First-principles data

With r²SCAN, we obtain for Zn₁₁AuHf [C2/m, monoclinic] a ħω_p (intraband, unscreened) of 5.23 eV, a minimum unscreened ħω_p over polarizations of 4.41 eV, a lowest plasmon excitation energy of 12.80 eV, a Q_LSP (−ε′/ε″) at 633 nm of 0.07, a solar absorptance at zero transmittance of 35 % and a luminous transmittance T_lum for a 10 nm thin film of 17 %.

With r²SCAN, we obtain for TiAgTeO₆ [C2/c, monoclinic] a bulk modulus K of 95 GPa.